Calculated properties

[r2SCAN+rVV10] BaCo2N2 (I4/mcm): transport spin polarization (negative if minority spins dominate) = 0.00 %, rms electron velocity at the Fermi level = 3.53 10⁵ m/s, smallest principal value of the plasma frequency tensor = 0.72 eV, ρλ product = 47.1 10⁻¹⁶ Ω m², product of bulk resistivity and mean free path along the most favourable axis = 34.6 10⁻¹⁶ Ω m², (ρλ)_max (worst axis) = 166.3 10⁻¹⁶ Ω m²
[r²SCAN] KAuSn (Pnma): density = 7.34 g cm⁻³, energy relative to competing phases = 29 meV/atom, cohesive energy = 2.84 eV/atom, electronic DOS g(E_F) = 0.27 per eV per atom
[perturbation theory (r2SCAN)] AgMg₂AlSe₄ (I4̄2m): high-frequency dielectric constant used as input to AMSET = 5.0
[vdW-DF3-opt2] Ta₃Te₂ (I4/mmm): heat of formation = -0.23 eV/atom
[phonons alone in r2SCAN, at 300 K] Ba₂Mg₆Si₃ (P6̄2m): electron mean free path λ at 300 K (r2SCAN, with any SOC correction) = 3.7 nm, phonon-limited electrical resistivity at 300 K (r2SCAN, including any spin-orbit correction) = 114.68 μΩ-cm
[r2SCAN+rVV10] CsIn₅S₈ (C2/m): electron Fröhlich coupling constant α = 1.21, electron Fröhlich polaron binding energy E_pol = 30.6 meV, effective mass of the large electron polaron = 0.253 m_0, Fröhlich coupling constant for holes = 2.87, binding energy of the large hole polaron = 75.3 meV, large-polaron mass m_pol (holes) = 2.104 m_0
[r²SCAN] Ga₃BO₆ (Pnma): average volume per atom = 9.2 Å^3/atom
[r²SCAN] TiTa₄B₆(101) surface (Cmmm): electron work function = 4.27 eV
[AMSET without the carriers' screening of phonons (r2SCAN's bands fitted to HSE06's, with spin-orbit coupling)] Mg3ZnS4 (Pmn21), temperature: 900, bands: hse06, carriers: electrons, doping: 19: AMSET thermopower at n = 10¹⁹ cm⁻³ and T = 900 K = -265 uV/K, maximum n-type power factor at 900 K (AMSET) = 3.4 μW/(cm K²), (S²σ)_max along the best-performing axis (n-type, T = 900 K, AMSET) = 3.6 μW/(cm K²), thermoelectric power factor (PF) anisotropy ratio, best/worst axis, with electron doping optimised for the best axis (AMSET, T = 900 K) = 1.1, maximum n-type thermoelectric figure of merit at 900 K for an assumed κ_L = 0.25
[r²SCAN] Er2Ni2In (P4/mbm): heat of formation = -0.56 eV/atom
[r2SCAN+rVV10] Mg2Al2Te5 (P-3m1): bulk modulus B = 32 GPa
[r²SCAN] CuHg₂BS₄ (I4̄): 1/α at 30.4 nm (TDDFT) = 23.4 nm, 1/α at 58.4 nm (TDDFT) = 12.3 nm, R(30.4 nm) from TDDFT = 0.50 %, R(58.4 nm) from TDDFT = 7.6 %